Computed values

Crystal & Symmetry & System & Theory & Remark & Work function [eV] \\
\hline
orthorhombic Au$_3$Cu$_2$ & Immm & (001) surface, 7.5 Å film & TM & - & 4.8 \\
VWAsP & Pmn21 & (010) surface, 5.7 Å film & DFT-PBEsol & - & 4.9 \\
Pd$_5$SnSe$_2$ & - & nickel on the palladium site (10-fold site) in a sheet, 1 in 20 & HISS & doubtful & 5.5 \\
monoclinic Au$_5$Zn$_2$ & C2/c & (001) surface, 11.0 Å film & hybrid DFT (HSE06) & - & 4.7 \\
Ti2MoAl & - & (110) film, about 14 Å thick & DFT-PBEsol & - & 4.6 \\
monoclinic MnCoPt$_2$Ni$_2$ & P2/m & (001) surface, 12.7 Å film & r²SCAN+rVV10 & - & 4.9 \\
AgF$_2$ (silver(II) fluoride) & - & film with its surfaces parallel to the (010) planes, about 11 Å thick, with I for the outermost F & OFR2 & - & 5.0 \\
tetragonal NbIr$_8$ & I4/mmm & (110) surface, 11.6 Å film & DFT-PBEsol & - & 5.4 \\
rhombohedral Fe$_2$PtNi & R$\bar{3}$m & (11$\bar{2}$0) surface, 3.9 Å film & DFT (r2SCAN) & - & 4.6 \\
trigonal SrLaIr$_2$Ga$_2$ & P$\bar{3}$m1 & (11$\bar{2}$0) surface, 8.6 Å film & hybrid DFT (HSE06) & - & 3.0 \\
V4C3 & R-3m & (10-11) surface, 10.0 Å film & r²SCAN+D3(BJ)-ATM & - & 4.8 \\
hexagonal zirconium monoxide & P$\bar{6}$2m & (10$\bar{1}$1) surface, 10.4 Å film & HSE12 & - & 3.1 \\
Hf6ZnSn2 & - & (10-10) film, about 13 Å thick (on the ordered crystal's own axes), with In for the outermost Sn & DFT-PBEsol & - & 4.0 \\
Ba3O2 & I41md & (110) surface, 5.5 Å film & optB88-vdW & - & 1.0 \\
tetragonal ZrTi$_4$Co & P4/mmm & (110) surface, 8.3 Å film & DFT-PBEsol & - & 3.9 \\
Cs2RbNbOF5 & I4mm & (100) surface, 6.6 Å film & DFT-PBEsol & - & 2.0 \\
monoclinic MnSnSe$_4$ & P2/m & 2D form, 2 layers & rVV10 & - & 5.7 \\
tetragonal WAl & P4/nmm & (100) surface, 13.0 Å film & DFT-PBEsol & - & 4.3 \\
ZrGe & Cmcm & (010) surface, 20.1 Å film & r²SCAN+SOC & - & 3.4 \\
Pd$_2$Te$_2$SeS & - & boron on the selenium site in a sheet, 1 in 4 & DFT (LDA) & doubtful & 6.3 \\
tetragonal HfPd$_4$Au$_4$ & I4/mmm & (100) surface, 8.6 Å film & DFT-PBEsol & - & 4.8 \\
ZrAu$_2$Al$_2$ & - & film with its surfaces parallel to the (100) planes, about 8 Å thick, with In for the outermost Al & DFT-PBEsol & doubtful: the cells may differ in a second way, such as a distortion that only some of them made, so their differences needn't come from the stated change & 4.3 \\
orthorhombic BaPd$_2$Al & Pmmn & (100) surface, 8.6 Å film & MS-PBEl & - & 3.0 \\
tetragonal Zr$_2$NbPd & P4/mmm & (110) surface, 7.1 Å film & DFT-PBEsol & - & 4.2 \\
SnCuAg$_2$Se$_4$ & #121 & (100) surface, 11.4 Å thick film & DFT (LDA) & - & 5.1 \\
Zr3Fe2Cu & - & (110) film, about 9 Å thick, with Au for the outermost Cu & DFT (r2SCAN) & - & 4.1 \\
hexagonal Hf$_3$Rh$_2$NiGa$_3$ & P$\bar{6}$2m & (10$\bar{1}$0) surface, 6.1 Å film & DFT (r2SCAN) & - & 4.0 \\
BaSi2 & P6/mmm & (10-11) surface, 14.5 Å film & DFT (LDA) & - & 3.3 \\
trigonal FeCo$_4$Ni & P3m1 & (11$\bar{2}$0) surface, 7.4 Å film & DFT (r2SCAN) & - & 4.3 \\
tetragonal Ru$_2$CoCuAl$_2$ & P4/mmm & (110) surface, 8.2 Å film & vdW-DF2 & - & 5.0 \\
rhombohedral Ta$_6$Nb & R$\bar{3}$ & (11$\bar{2}$0) surface, 12.3 Å film & DFT-PBEsol & - & 4.3 \\
FeCoNi3 & Cmcm & (010) surface, 17.3 Å film & DFT-PBEsol & - & 4.8 \\